Within GGA-PBEsol, substitutional hafnium on the zirconium site in Ca₄Zr₃TaN₈ (R3̄m) (on 1 of 6 sublattice sites) is found to have a substitution energy of -0.14 eV.

Substitutional aluminum on the gallium site in Mg₂AgGaTe₄ (I4̄2m) (on 1 of 4 sublattice sites) was studied in PET-OMat-S+D3(BJ) (machine-learned potential), where its substitution energy equals -0.31 eV.

Within GGA-PBEsol, Sc substituting for Nb in NbO (Pm-3m) (1 in 12) is found to have a substitution energy of -1.51 eV.

Substitutional tin on the germanium site (site 1 of 2) in La₈Ge₅Bi (I4̄) (on 1 of 10 sublattice sites) was studied in GGA-PBEsol, where its substitution energy equals 0.19 eV.

Substitutional hafnium on the tantalum site in 2H-TaSe₂ (P6₃/mmc) (on 1 of 8 sublattice sites) was studied in DFT-LDA (remark: doubtful: it includes the strain energy of another functional's geometry), where its substitution energy equals -0.63 eV.

Within TM, substitutional mercury on the aluminum site (site 1 of 2) in CuAl₃ (I4/mmm) (on 1 of 24 sublattice sites) (remark: doubtful: it includes the strain energy of another functional's geometry) is found to have a substitution energy of 0.48 eV.

Within GGA-PBEsol, substitutional lithium on the gallium site in InGaZnO₄ (R3m) (on 1 of 7 sublattice sites) is found to have a substitution energy of 3.30 eV.

Substitutional silicon on the indium site (next to 1 As and 3 Sb) in ordered In₀.₆Ga₀.₄As₀.₂Sb₀.₈ (P1) (on 1 of 9 sublattice sites) was studied in rMS-RPBEl (remark: doubtful: it includes the strain energy of another functional's geometry), where its substitution energy equals 1.13 eV.

Substitutional bromine on the sulfur site (3-fold site) in Chevrel-phase Mo₃S₄ (on 1 of 16 sublattice sites) was studied in PET-OMat-S (machine-learned potential), where its substitution energy equals -0.11 eV.

Substitutional bromine on the selenium site (site 2 of 5) in ordered HfS₀.₆SeTe₀.₄ (P3m1) (on 1 of 15 sublattice sites) was studied in r2SCAN+D3(BJ), where its substitution energy equals 0.07 eV.

Substitutional sulfur on the arsenic site in ordered In₀.₇₅Al₀.₂₅As₀.₂₅Sb₀.₇₅ (P3m1) (on 1 of 4 sublattice sites) was studied in MACE-MPA-0 (machine-learned potential), where its substitution energy equals -0.25 eV.

Substitutional selenium on the silicon site in stishovite (SiO₂) (P4₂/mnm) (on 1 of 8 sublattice sites) was studied in r2SCAN+D3(BJ)-ATM, where its substitution energy equals 9.73 eV.

Substitutional germanium on the indium site in CuAu-type CuInS₂ (on 1 of 8 sublattice sites) was studied in GGA-PBEsol (remark: doubtful), where its substitution energy equals 1.31 eV.

Substitutional lead on the strontium site in BaSrMnO₄ (I4mm) (on 1 of 4 sublattice sites) was studied in AM05 (remark: doubtful: it includes the strain energy of another functional's geometry), where its substitution energy equals 4.14 eV.

Ge substituting for S (site 2 of 3) in TiS3 (P21/m) (1 in 24) was studied in SevenNet-l3i5 (machine-learned potential) (remark: doubtful: it includes the strain energy of another functional's geometry), where its substitution energy equals 0.80 eV.

Within GGA-PBEsol, substitutional nickel on the titanium site in LiNbO3-type ZnTiO₃ (R3c) (on 1 of 8 sublattice sites) is found to have a substitution energy of 7.92 eV.

Within r²SCAN, substitutional oxygen on the boron site in hexagonal TiB₂ (on 1 of 16 sublattice sites) is found to have a substitution energy of 2.78 eV.

Substitutional hydrogen on the nitrogen site (site 2 of 3) in Nb₄VN₅ (P6̄m2) (on 1 of 20 sublattice sites) was studied in HSE, where its substitution energy equals 4.82 eV.

Substitutional copper on the nickel site (next to 1 Pd and 6 Te) in CoPdNi₂Te₆ (R3) (on 1 of 6 sublattice sites) was studied in GAM, where its substitution energy equals 0.40 eV.

Substitutional silver on the magnesium site in alpha-PbO2-type MgF₂ (on 1 of 8 sublattice sites) was studied in WC (remark: doubtful: it includes the strain energy of another functional's geometry), where its substitution energy equals 8.10 eV.

Substitutional tin on the lead site in K₂PbSeTe (P1̄) (on 1 of 6 sublattice sites) was studied in BEEF-vdW (remark: doubtful: it includes the strain energy of another functional's geometry), where its substitution energy equals -0.04 eV.

Within HSE, substitutional tungsten on the niobium site (site 3 of 3) in a sheet of Nb₃ReSe₈ (on 1 of 9 sublattice sites) (remark: doubtful: the cell isn't fully relaxed) is found to have a substitution energy of 1.43 eV.

Substitutional scandium on the hafnium site in HfNbWC₃ (P3m1) (on 1 of 4 sublattice sites) was studied in SG4 (remark: doubtful: the cells may differ in a second way, such as a distortion that only some of them made, so their differences needn't come from the stated change), where its substitution energy equals 0.14 eV.

Substitutional tantalum on the tungsten site in SrWGaO₅ (C2/c) (on 1 of 4 sublattice sites) was studied in GGA-PBEsol, where its substitution energy equals -3.09 eV.